| Formula | System | Functional | Remark | Result |
|---|---|---|---|---|
| silicon (100)-(2×1) with a single fluorine on each dimer atom | etch step (*Si)2(*SiF)GeF + HF(g) → (*Si)2GeF2 + *SiHF (HF breaking the Ge-Si dimer bond; Ge in place of the reacting Si atom), 1.18 nm² cell | transition-state theory on r2SCAN+rVV10 | this method missed its lab check on barriers | log10 of the rate in s⁻¹ at which a free site reacts over the barrier with the gas at 1 Torr, 25 °C -15.9; log10 of the rate in s⁻¹ at which a free site reacts over the barrier with the gas at 1 Torr, 250 °C -7.7; log10 of the rate in s⁻¹ at which a free site reacts over the barrier with the gas at 1 Torr, 600 °C -3.3; log10 of the rate constant (s⁻¹) from the adsorbed state at 25 °C -13.2; log10 of the rate constant (s⁻¹) from the adsorbed state at 250 °C -2.0; log10 of the rate constant (s⁻¹) from the adsorbed state at 600 °C 4.0 |
| bare silicon (001) wafer surface, 2×1 reconstructed | reaction SiH3CH3(g) → SiH2CH3* + H* (dissociative adsorption; SiH2CH3 goes to the Si atom and H to the Ga atom) at the two atoms of one dimer (bare Si and bare Ga), 2.36 nm² cell | transition-state theory on rev-vdW-DF2//r2SCAN+rVV10 | r2SCAN+rVV10 missed its lab check on barriers; a lower path may exist | decadic logarithm of the rate per available site in 1/s, from the gas phase over the barrier, at 1 Torr and 400 °C 0.2; decadic logarithm of the rate per available site in 1/s, from the gas phase over the barrier, at 1 Torr and 600 °C 0.8; decadic logarithm of the rate per available site in 1/s, from the gas phase over the barrier, at 1 Torr and 800 °C 1.2; decadic logarithm of the rate per available site in 1/s, from the gas phase over the barrier, at 1 Torr and 1000 °C 1.5; log10 of the rate constant in s⁻¹ from the adsorbed state at 400 °C 7.4; log10 of the rate constant in s⁻¹ from the adsorbed state at 600 °C 8.6 |
| amorphous SiO₂ slab with 4.1 Si-bound CH₃ groups per nm² of surface | etch step (*O)2Si(CH3)2 + H2O(g) → (*O)2Si(CH3)(OH) + CH4(g) (H2O replacing CH3), at the Si that starts bonded to O at 1.64, O at 1.65, C at 1.84 and C at 1.85 Å, whose 1.85 Å bond breaks, 1.45 nm² cell | transition-state theory on HSE06-D3(BJ)//r2SCAN+rVV10 | r2SCAN+rVV10 missed its lab check on barriers; may include the release of crowding strain; one patch of a glass that a learned potential made; one site of one small amorphous model | log base 10 of the number of barrier crossings per second per open site from the gas at 25 °C and 1 Torr -30.3; log base 10 of the number of barrier crossings per second per open site from the gas at 250 °C and 1 Torr -16.4; log base 10 of the number of barrier crossings per second per open site from the gas at 600 °C and 1 Torr -8.9; log10 of the rate constant in s⁻¹ for reaction from the adsorbed state at 25 °C -26.2; log10 of the rate constant in s⁻¹ for reaction from the adsorbed state at 250 °C -10.3; log10 of the rate constant in s⁻¹ for reaction from the adsorbed state at 600 °C -1.9 |
| Ge(110) with H termination away from the reaction site | reaction GeH4(g) → GeH3* + H* (dissociative adsorption) at two bonded surface atoms (bare Ge and bare Ge), 1.36 nm² cell | transition-state theory on HSE06-D3(BJ)//r2SCAN+rVV10 | r2SCAN+rVV10 missed its lab check on barriers | decadic logarithm of the rate per available site in 1/s, from the gas phase over the barrier, at 1 Torr and 300 °C -0.9; decadic logarithm of the rate per available site in 1/s, from the gas phase over the barrier, at 1 Torr and 400 °C -0.3; decadic logarithm of the rate per available site in 1/s, from the gas phase over the barrier, at 1 Torr and 500 °C 0.1; log10 of the rate constant in s⁻¹ from the adsorbed state at 300 °C 4.9; log10 of the rate constant in s⁻¹ from the adsorbed state at 400 °C 5.9; log10 of the rate constant in s⁻¹ from the adsorbed state at 500 °C 6.7 |
| chlorine-covered silicon (001)-2×1 surface with a single subsurface carbon atom immediately under the reacting site | reaction SiH4(g) + Cl* → H* + SiH3Cl(g) (exchange with a surface group; the two bonds swap partners) at a surface Si atom, 2.36 nm² cell | transition-state theory on HSE06-D3(BJ)//r2SCAN+rVV10 | not checked against measurements | decadic logarithm of the rate per available site in 1/s, from the gas phase over the barrier, at 1 Torr and 400 °C -7.4; decadic logarithm of the rate per available site in 1/s, from the gas phase over the barrier, at 1 Torr and 600 °C -5.1; decadic logarithm of the rate per available site in 1/s, from the gas phase over the barrier, at 1 Torr and 800 °C -3.6; decadic logarithm of the rate per available site in 1/s, from the gas phase over the barrier, at 1 Torr and 1000 °C -2.5 |
| hydrogen-covered silicon (001)-2×1 surface with a single subsurface germanium atom immediately under the reacting site | reaction GeH4(g) + H* → GeH3* + H2(g) (exchange with a surface group; the molecule's Ge atom gives one of its own H atoms to the leaving group, and takes the surface's) at a surface Si atom, 2.36 nm² cell | transition-state theory on rev-vdW-DF2//r2SCAN+rVV10 | not checked against measurements; a lower path may exist | decadic logarithm of the rate per available site in 1/s, from the gas phase over the barrier, at 1 Torr and 400 °C -8.3; decadic logarithm of the rate per available site in 1/s, from the gas phase over the barrier, at 1 Torr and 600 °C -5.2; decadic logarithm of the rate per available site in 1/s, from the gas phase over the barrier, at 1 Torr and 800 °C -3.2; decadic logarithm of the rate per available site in 1/s, from the gas phase over the barrier, at 1 Torr and 1000 °C -1.8 |
| bare silicon (001) wafer surface, 2×1 reconstructed | reaction AsH3(g) → AsH2* + H* (dissociative adsorption; AsH2 goes to the Si atom and H to the Sb atom) at the two atoms of one dimer (bare Si and bare Sb), 2.36 nm² cell | transition-state theory on r2SCAN+rVV10 | this method missed its lab check on barriers; a barrierless path may exist; a lower path may exist | decadic logarithm of the rate per available site in 1/s, from the gas phase over the barrier, at 1 Torr and 400 °C 0.8; decadic logarithm of the rate per available site in 1/s, from the gas phase over the barrier, at 1 Torr and 600 °C 1.4; decadic logarithm of the rate per available site in 1/s, from the gas phase over the barrier, at 1 Torr and 800 °C 1.8; decadic logarithm of the rate per available site in 1/s, from the gas phase over the barrier, at 1 Torr and 1000 °C 2.1 |
| fluorine-passivated wurtzite ZnO(101̄0) with 11.9 fluorine atoms per nm² | ligand transfer F* + SnCl4 → Cl* + SnFCl3, which hands Cl to a top Zn atom (originally bonded to 4 F and 1 O), 1.34 nm² cell | transition-state theory on HSE06-D3(BJ)//r2SCAN+rVV10 | r2SCAN+rVV10 missed its lab check on barriers; a higher saddle may lie on the way; much of the barrier may be the way back from a partly reacted state; the products lie above the transition state; the surface is metastable, as it has a lower form | log10 of the rate in s⁻¹ at which a free site reacts over the barrier with the gas at 1 Torr, 150 °C 3.6; log10 of the rate in s⁻¹ at which a free site reacts over the barrier with the gas at 1 Torr, 250 °C 3.0; log10 of the rate in s⁻¹ at which a free site reacts over the barrier with the gas at 1 Torr, 350 °C 2.6; log10 of the rate constant (s⁻¹) from the adsorbed state at 150 °C 5.9; log10 of the rate constant (s⁻¹) from the adsorbed state at 250 °C 7.1; log10 of the rate constant (s⁻¹) from the adsorbed state at 350 °C 8.0 |